| crystal | symmetry | system | theory | remark | result |
|---|---|---|---|---|---|
| Sc3InS | R-3m | Zn substituting for In, 1 in 7 | DFT-HSE06 | - | density of states within about 0.4 eV of the Fermi energy 0.436 states/eV per atom |
| barium magnesium aluminum silicide (BaMgAl2Si) | Imm2 | neutral antisite Mg on the Al sublattice (MgAl) (4-fold site), 25-atom host supercell | DFT-r2SCAN | - | density of states within about 0.4 eV of the Fermi energy 0.265 states/eV per atom |
| ordered CoGe0.625Si0.375 | R3 | - | vdW-DF-cx | - | density of states within about 0.4 eV of the Fermi energy 0.549 states/eV per atom |
| intermetallic Hf2AgPdCu2 | I4/mmm | - | optB86b-vdW | - | density of states within about 0.4 eV of the Fermi energy 0.403 states/eV per atom |
| intermetallic BaCa2Mg2In2 | R-3m | - | DFT-r2SCAN | - | density of states within about 0.4 eV of the Fermi energy 0.506 states/eV per atom |
| tantalum cobalt silicide (Ta4CoSi) | I422 | neutral Ta vacancy (VTa), 24-atom host supercell | WC | - | density of states within about 0.4 eV of the Fermi energy 0.882 states/eV per atom |
| intermetallic V6RhGa | Pm-3 | Fe on the Rh site (Fe_Rh), 1/4 substitution | HSEsol | - | density of states within about 0.4 eV of the Fermi energy 0.650 states/eV per atom |
| intermetallic MnFe5Ni | I4mm | - | DFT-r2SCAN | - | density of states within about 0.4 eV of the Fermi energy 0.828 states/eV per atom; spin polarisation in the vicinity of the Fermi level -25.31 %; highest spin moment of any atom 2.758 Bohr magnetons |
| intermetallic Ti2Co | Fd-3m | Bi on the Ti site (BiTi) (6-fold site), 1/16 substitution | vdW-DF2 | - | density of states within about 0.4 eV of the Fermi energy 1.183 states/eV per atom |
| As2S2Ti7 | Imm2 | Se on the S site (SeS), 1/6 substitution | rMS-RPBEl | - | density of states within about 0.4 eV of the Fermi energy 0.634 states/eV per atom |
| ordered Sc1.5In0.5N | P6_3/mmc | C on the N site (CN), 1/12 substitution | r2SCAN+SOC | doubtful | density of states within about 0.4 eV of the Fermi energy 0.327 states/eV per atom |
| indium cobalt fluoride (InCoF6) | R-3 | neutral antisite Co on the In sublattice (CoIn), 32-atom host supercell | DFT-PBEsol | - | density of states within about 0.4 eV of the Fermi energy 0.596 states/eV per atom; spin polarisation in the vicinity of the Fermi level -81.47 %; total magnetization of the cell 19.6 Bohr magnetons; highest spin moment of any atom 3.090 Bohr magnetons |
| IrPt7 | Fm-3m | neutral Ir-on-Pt antisite (next to 2 Ir and 10 Pt), 32-atom cell | DFT-PBEsol | - | density of states within about 0.4 eV of the Fermi energy 1.457 states/eV per atom |
| BaCaN4 | C2 | neutral Ca-on-Ba antisite, 24-atom cell | OFR2 | - | density of states within about 0.4 eV of the Fermi energy 0.488 states/eV per atom |
| intermetallic Pt9In2Bi | P4/mmm | As on the Bi site (AsBi), 1/4 substitution | DFT-HSE06 | - | density of states within about 0.4 eV of the Fermi energy 0.381 states/eV per atom |
| intermetallic ZrTiV3Ir | R3m | - | DFT-PBEsol | - | density of states within about 0.4 eV of the Fermi energy 0.831 states/eV per atom; G_VRH 74.37 GPa; modulus of elasticity (Hill average) 198.1 GPa; energy relative to the composition-weighted average of Zr2V3Ir and Ti2V3Ir in their R-3m forms 7.569 meV per atom; ν_H 0.332; longitudinal sound speed in the polycrystalline material 5.812 km s⁻¹ |
| intermetallic PtAg3 | Pm-3m | - | DFT-PBEsol | - | density of states within about 0.4 eV of the Fermi energy 0.363 states/eV per atom |
| AsPSe2Y4 | P2/m | S on the P site (SP), 1/4 substitution | DFT-PBEsol | - | density of states within about 0.4 eV of the Fermi energy 0.326 states/eV per atom |
| intermetallic Ca5Au2Sn | Fmmm | - | DFT-HSE06 | - | density of states within about 0.4 eV of the Fermi energy 0.483 states/eV per atom |
| V2AlC MAX phase | P63/mmc | Pd substituting for Al, 1 in 8 | DFT-r2SCAN | - | density of states within about 0.4 eV of the Fermi energy 0.583 states/eV per atom |
| BaCu2InSe4 | I-42m | - | DFT-r2SCAN | - | density of states within about 0.4 eV of the Fermi energy 0.319 states/eV per atom |
| BeSnPBi | Cc | - | DFT-PBEsol | - | density of states within about 0.4 eV of the Fermi energy 0.088 states/eV per atom |
| intermetallic TiPd2 | I4/mmm | Sb on the Pd site (SbPd), 1/18 substitution | DFT (LDA) | - | density of states within about 0.4 eV of the Fermi energy 0.588 states/eV per atom |
| Cr3PdN | R-3m | Cu substituting for Pd, 1 in 7 | DFT-r2SCAN | - | density of states within about 0.4 eV of the Fermi energy 0.957 states/eV per atom; spin polarisation in the vicinity of the Fermi level 37.87 %; total magnetization of the cell 40.25 Bohr magnetons; highest spin moment of any atom 1.926 Bohr magnetons |